Simulation summary

formula; space group; case; theory; remark; calculated band-gap energy [eV]
gallium orthovanadate (GaVO4); C2/m, no. 12; -; SCAN; -; 2.46
AlB4N5; I-4, no. 82; -; HSE06; -; 5.30
AlTiO3; Pnma, no. 62; +4.5% biaxial strain in the (001) plane, other dimensions held; r2SCAN; -; 0.46
Ba3Al2Ge2; Immm; -; HSE06; -; 0.00
LaRh6Ge4; P-6m2; -; r2SCAN; -; 0.00
C5H13Cl3N2Zn; P21, no. 4; at 8 GPa; HSE06+D3; -; 7.11
InZn2Sc3; P4/mmm, no. 123; -; HSE03; -; 0.00
BiNiAu6; P4/mmm, no. 123; -; HSE03; -; 0.00
AlCo3Rh3Ta; Amm2, no. 38; -; TM; -; 0.00
MgZnSc4Se8; F-43m; +1% biaxial strain in the (001) plane; HSE06; -; 1.46
Mo3Ti4; Cm, no. 8; -1% biaxial strain in the (010) plane; r2SCAN; -; 0.00
AlIn2PAs2; P3m1, no. 156; at 6 GPa; optB88-vdW; -; 0.91
CuPtO2; P2/m, no. 10; -; HSE06; -; 1.03
FeCoRuGe; P3m1; P3m1 order with 67% unlike pairs; HSE06; -; 0.00
CdPb3Se4; P4/mmm, no. 123; -3% uniaxial strain along [110]; HSE06; doubtful; 0.21
CuNi6Ti5; Immm, no. 71; -; PBEsol; -; 0.00